When the gas-phase dissociative electron attachment e⁻ + Et2S → CH3CH2S + C2H5⁻ (parent molecule: diethyl sulfide) is calculated with r2SCAN-D4//ωB97X-D3(BJ) (remark: not checked against measurements), the thermochemical threshold at 0 K is 3.21 eV.

We ran LAK on r2SCAN geometries on an In atom (bonded to 6 O; 3.80 Å from the defect) at an O vacancy holding two H (charge 0; as two H on metals; the missing O was bonded to 2 Ga and 1 Zn; nearest metals Ga at 1.7 Å, Ga at 1.9 Å, Zn at 2.0 Å, Zn at 3.8 Å and In at 3.9 Å) in am-InGaZnO₄ (remark: such values missed their lab check, which had only other elements; a learned potential made the glass; the sign means little, as η is near 1) and found that its ¹¹⁵In quadrupolar coupling constant C_Q is -241 MHz.

When an O atom (bonded to 2 Si at 1.63 to 1.66 Å with an angle of 141°; 2.9 Å from the defect's centre; 0.7 Å into the Si from the interface) at interstitial H (charge 0; spin moment 1 μB; 0.1 Å into the Si from the interface) in a stack of SiO₂ on (001) silicon (model 2) is calculated with r2SCAN ΔSCF on HSE06 geometries (remark: atoms' shifts narrowly missed their lab check; one small model of the interface; the mean of any spin-split line; includes this model's interface dipole), the O 1s BE shift (reference: mean peak position inside the amorphous SiO₂, defect absent) is -1.27 eV.

When O at the coincidence interface of Ru(0001) with bcc Ta(110) (0.76 nm² of interface per solute atom, supercell with 6:5 surface cells, rotation angle 19.5°, in-plane strains in Ta of 0.2% and -1.8%) is calculated with PBEsol (remark: the same calculation in r2SCAN missed its lab check; an idealized interface, with no sites tried inside the Ta; the conductor would break within itself first), the Rice-Wang embrittlement energy per solute atom, signed negative for embrittlers and positive for cohesion enhancers, solute ending up on the Ta fracture surface is -1.54 eV.

We ran PBEsol ΔSCF on r2SCAN+rVV10 geometries on an O atom (in C7H9O2Si; bonded to H and Si; accepting an H bond from O) of the adsorbed product of the step O-SiPh(OMe)2* + H2O → O-SiPh(OH)(OMe)* + MeOH (earlier: SiPh(OMe)3 binds at O-H and loses OMe as MeOH) on a-SiO₂ functionalized with OH at 4.1 groups/nm² (adsorbed at an areal density of 0.69/nm²) (remark: its lab check passed, but had no case like this; one small patch, and a learned potential made the glass; the surface is metastable, as it has a lower form; the product may have lower forms) and found that its O 1s binding energy (referenced to the vacuum level of the adsorbate-free surface, calibrated to one measured line) is 539.05 eV and its O 1s CLS relative to the substrate component is 0.89 eV.

When rock salt AlN with Zn on 8.33% of the cation sites and Ti on 8.33% of the cation sites (stress-free, one quasi-random Al40Zn4Ti4N48 cell) is calculated with r2SCAN+rVV10, the average QTAIM atomic charge of Al is 2.54 e, the average QTAIM atomic charge of Ti is 2.11 e, the average QTAIM atomic charge of Zn is 1.21 e and the average QTAIM atomic charge of N is -2.39 e.

When the fcc Au Σ17 [001](410) symmetric tilt GB is calculated with PBEsol (remark: the same calculation in r2SCAN missed its lab check), the interfacial energy of the grain boundary is 0.566 J/m2.

We ran CCSD(T)//ωB97X-D3(BJ) on the gas-phase dissociative ionization e⁻ + InMe(OEt) → In(OEt) + CH3⁺ + 2 e⁻ (remark: not checked against measurements) and found that its thermochemical threshold at 0 K is 10.40 eV.

We ran PBE0-D3(BJ)/SMD//B3LYP-D4 on the aqueous cleavage of the Ti-N bond of Ti(OOH)(OH)2-NHTi(OH)3 (a cluster model of titanium nitride in peroxide) by water (neat H₂O, hydrolytic route, 3 added explicit H₂O) (remark: this method missed its lab check; the change with temperature is unreliable; the metal has fewer neighbors than in many solids, so may react far more easily than its film; the metal may hold too few waters; ωB97M-V's barriers on metals are below measured ones; forms with a further bridge, which can be much lower, were left out) and found that its log10 of the Eyring rate constant per bond (s⁻¹) in pure water at 80 °C is 8.9 and its log10 of the Eyring rate constant per bond (s⁻¹) in pure water at 160 °C is 8.0.

When an In atom (bonded to 6 O; 2.71 Å from the defect) at interstitial H (charge +1; as a hydroxyl; nearest metals Zn at 2.2 Å, Zn at 2.4 Å, Zn at 2.5 Å, Ga at 2.5 Å and In at 2.7 Å) in amorphous oxide with a metal composition of In:Ga:Zn = 1:1:2 is calculated with r2SCAN (remark: such values missed their lab check, which had only other elements; a learned potential made the glass), the ¹¹⁵In quadrupolar coupling constant C_Q is 205 MHz and the η (EFG) is 0.44.

We ran scalar-relativistic ωB97M-V on an isolated pair of neutral Al and Nb atoms (lowest electronic state found, head-on collision, by centre-of-mass energy) (remark: not checked against measurements) and found that its minimum interatomic separation R_min in a collision at 1 eV is 1.930 angstrom, its minimum interatomic separation R_min in a collision at 3 eV is 1.770 angstrom, its minimum interatomic separation R_min in a collision at 10 eV is 1.539 angstrom, its minimum interatomic separation R_min in a collision at 30 eV is 1.288 angstrom, its minimum interatomic separation R_min in a collision at 100 eV is 1.010 angstrom and its minimum interatomic separation R_min in a collision at 300 eV is 0.740 angstrom.

When Ir2ZnB2 [I4/mmm] (r2SCAN structure) is calculated with PBEsol + Boltzmann transport with a constant mean free path (remark: not checked against measurements), the transverse ordinary magnetoresistance Δρ/ρ0 (three-axis mean, B × mean free path = 100 T·nm) is 3.2 %, the transverse ordinary magnetoresistance Δρ/ρ0 (three-axis mean, B × mean free path = 1000 T·nm) is 93 %, the longitudinal orbital magnetoresistance Δρ/ρ at Bℓ = 100 T nm, averaged over three axes is 1.5 % and the longitudinal orbital magnetoresistance Δρ/ρ at Bℓ = 1000 T nm, averaged over three axes is 20 %.

We ran B2GP-PLYP-D3(BJ)//ωB97X-D3(BJ) on gaseous CoCl2(NMe3) (name: dichloro(trimethylamine)cobalt) (remark: not checked against measurements) and found that its vertical ionization energy is 9.25 eV, its EA (vertical) is 1.48 eV, its adiabatic electron affinity (EA_a) is 1.65 eV and its E(neutral) − E(anion) at the anion's equilibrium geometry is 1.96 eV.

When a Ga dangling bond (backed by three N) (charge -1; 0.5 Å into the GaN from the interface at the Ga face (0001) of GaN; nearest its centre are Ga at 0.0 Å, N at 2.0 Å and N at 2.0 Å) in a stack of Si₃N₄/GaN (polar faces) is calculated with PBEsol on HSE06 geometries (remark: atoms' shifts narrowly missed their lab check; one small model of the interface; the defect has rebonded away from its first site), the defect-induced initial-state Ga 2p core-level shift for one atom 0.0 Å from the defect center is -0.29 eV, the average initial-state N 1s BE shift due to the defect for the 2 atoms in the lower-valued of 2 groups 2.0 Å from its center is -0.36 eV, the defect-induced N 1s XPS binding energy shift in the initial-state approximation for the one atom of the higher-valued of 2 types located 2.0 Å from the center of the defect is -0.25 eV, the defect-induced initial-state Si 2p core-level shift for one atom 2.5 Å from the defect center is -0.98 eV, the defect-induced ΔEB(Ga 2p) (initial state, one atom 3.1 Å from the defect center, lower of 2 distinct values there) is -0.44 eV and the defect-induced Ga 2p XPS binding energy shift in the initial-state approximation for the one atom of the higher-valued of 2 types located 3.1 Å from the center of the defect is -0.32 eV.

We ran r2SCAN+rVV10//rev-vdW-DF2 on the reaction TaCp(CO)4* → Ta(CO)4* + (Cp)* on Al-terminated Al3Ta(110) (remark: this method puts whole depositions too far uphill) and found that its reaction energy with each species adsorbed separately is -1.06 eV.

When the H-transfer step from adsorbed CCHCHCHO to the W(110) surface, CCHCHCHO* → CCHCHCO* + H* is calculated with rev-vdW-DF2 (remark: not checked against measurements), the reaction energy with each species adsorbed separately is -0.66 eV.

When CO on C-precovered Rh(111) (4.0 C/nm²) (A = 1.01 nm²) is calculated with r2SCAN+rVV10//rev-vdW-DF2 (remark: the same calculation in rev-vdW-DF2 missed its lab check on clean surfaces; the slab's lower magnetic state isn't used), the adsorption energy E_ads (negative = bound) is -2.06 eV and the change in E_ads with respect to the pristine surface (positive = less strongly bound) is 0.25 eV.

We ran r2SCAN on slip by [100] on (001) in CoSi₂ [Fm3̄m] (slip between atomic layers 1.29 Å apart, 3% compression along the plane normal, energies as enthalpies at fixed normal stress) and found that its magnitude of the slip vector is 5.316 angstrom.

When a surface Mo atom (bonded to 10 Mo, and to Cl of the adsorbate; level with the adsorbate-free surface's top heavy atom; one of 7 alike) beside the adsorbed product of the step TiCl3* → TiCl2* + Cl* (earlier: TiCl4 dissociates at its bond to Cl) on bare (110)-oriented molybdenum surface (adsorbed at an areal density of 0.89/nm²) is calculated with RPBE ΔSCF on r2SCAN+rVV10 geometries (remark: its lab check passed, but had no case like this; the product may have lower forms), the binding energy Eb of the molybdenum 3d5/2 level with respect to the Fermi energy after calibration to one experimental line is 227.70 eV and the Mo 3d5/2 CLS relative to the substrate component is -0.20 eV.

When a single Cu adatom on Cu(111) with a quarter monolayer of Cl is calculated with PBEsol (remark: the same calculation in r2SCAN+rVV10 missed its lab check on metal adatoms; the added element's arrangement is assumed), the Ead, free-atom reference (negative for exothermic adsorption) is -3.534 eV.

We ran transition-state theory on PBE0-D3(BJ) on the gas-phase reaction Ni(EtCp)2 + HF → Ni(EtCp)F + EtCpH (remark: not checked against measurements; the saddle lies below the separated products; the barrier from the reactants' complex may be much higher) and found that its log10 of the pseudo-first-order rate constant in s⁻¹ at 100 Pa of co-reactant and 200 °C is -2.8, its log10 of the pseudo-first-order rate constant in s⁻¹ at 100 Pa of co-reactant and 300 °C is -1.9 and its log10 of the pseudo-first-order rate constant in s⁻¹ at 100 Pa of co-reactant and 400 °C is -1.2.

We ran ωB97M-V//ωB97X-D3(BJ) on the reaction NbF₄(g) + e⁻ → NbF₃⁺(g) + F⁻(g) + e⁻ (remark: not checked against measurements) and found that its thermochemical threshold at 0 K is 10.68 eV.

When the gas-phase reaction AlMe2Ph → AlMe2 + Ph is calculated with PBE0-D3(BJ), the d_reactant(Al-C), leaving ligand is 1.953 angstrom, the Σ(Wiberg-Mayer bond orders) to the leaving ligand is 0.81, the relaxed force constant of the cleaved bond, before cleavage is 239 N/m, the sum of Bader atomic charges over the leaving ligand in the reactant is -0.77 e and the unrelaxed electronic dissociation energy is 404 kJ mol⁻¹.

When the reaction Hf* + CH3OH(g) → Hf(OCH3)* + H* (on O) at a top Hf atom (originally bonded to 5 O) on clean amorphous HfO₂ surface (cell area 1.19 nm²) is calculated with rev-vdW-DF2//r2SCAN+rVV10 (remark: not checked against measurements; one patch of a glass that a learned potential made), the energy change on ligand uptake is -2.18 eV.

When polar orthorhombic Hf₀.₅Zr₀.₅O₂ (space group 29) with cation-site Ca at 6.25% and compensating O vacancies on 3.12% of the O sublattice (no applied stress, random alloy modelled by one Hf₁₅Zr₁₅Ca₂O₆₂ SQS, single-domain, axis convention: 1 the longest axis, 3 parallel to P on the fluorite-referenced branch) is calculated with r2SCAN (remark: not checked against measurements), the e33 is -1.02 C/m², the e31 is -1.16 C/m², the e32 is -1.53 C/m², the e15 is -0.20 C/m² and the e24 is 0.59 C/m².

When a 5-layer stack of MoS2 in AbA CaC AbA BaB AbA stacking (stacking order: bottom → top, anions: uppercase) is calculated with optB86b-vdW (remark: not checked against measurements), the Ev vs. top-surface vacuum level is -5.526 eV and the E_CBM w.r.t. the vacuum above the top surface is -4.548 eV.

When a Zn atom (bonded to 4 O; 2.42 Å from the defect) at interstitial H (charge +1; as a hydroxyl; nearest metals Zn at 2.3 Å, Zn at 2.4 Å, Zn at 2.4 Å, In at 2.5 Å and Zn at 2.6 Å) in amorphous oxide with a metal composition of In:Ga:Zn = 1:1:4 is calculated with LAK on r2SCAN geometries (remark: such values missed their lab check; a learned potential made the glass; includes a lasting rearrangement of the glass), the electric quadrupole interaction constant C_Q(⁶⁷Zn) is 11.3 MHz.

When an unsupported 5-cation-layer (111) slab cleaved from ferroelectric o-Hf₀.₅Zr₀.₅O₂ (Pca21) (polar axis c, Hf and Zr in alternate planes, at -3% biaxial strain, with 1 × (OH⁻ added on the positive face and H⁺ added on the negative face) per 43 Å² cell) is calculated with one-shot HSE06 on r2SCAN+rVV10 orbitals and geometries (remark: not checked against measurements; sensitive to the arrangement of H; the k-mesh can miss a band edge), the E_vac − E_CBM(bulk) at the positive polar face is 1.66 eV and the electron affinity of the P− face measured from the bulk EC is 1.59 eV.

We ran a collision-limit estimate on ωB97M-V//PBE0-D3(BJ) on the gas-phase reaction BiF2 → BiF + F (remark: not checked against measurements; spin-orbit coupling is treated only roughly) and found that its upper bound on log10(k∞/s⁻¹) at 200 °C is -24.7, its upper bound on log10(k∞/s⁻¹) at 300 °C is -17.7 and its upper bound on log10(k∞/s⁻¹) at 400 °C is -12.8.

When wurtzite GaN with B on 16.7% of the cation sites ((0001) film at 0% biaxial strain, one quasi-random Ga40B8N48 cell) is calculated with LDA (remark: not checked against measurements; functionals disagree widely), the squared thickness-mode coupling factor k_t² is 3.6 %.

When a Zn atom (bonded to 4 O at 1.95 to 2.01 Å) in amorphous oxide with a metal composition of In:Ga:Zn = 4:2:3 (melt-quench model no. 1, without defects) is calculated with r2SCAN (remark: such values missed their lab check; a learned potential made the glass), the electric quadrupole interaction constant C_Q(⁶⁷Zn) is 9.6 MHz and the η (EFG) is 0.77.

We ran rev-vdW-DF2 on the reaction Mo((CH3)3CN)2(N(CH3)2)2(NH2)* → Mo((CH3)3CN)2(HN(CH3)2)(N(CH3)2)(NH)* on Mo/N-terminated β-Mo2N(001) (remark: the program warned about an electronic state; a much lower path may exist) and found that its d(N–H) at the transition state for the bond being cleaved is 1.25 angstrom, its N-H separation at the saddle point for the nascent bond is 1.34 angstrom, its magnitude of the imaginary vibrational wavenumber at the saddle point, slab kept rigid is 1273 cm^-1, its q_Bader(ads) at the TS is -0.99 e and its ZPE difference between transition state and initial state is -0.13 eV.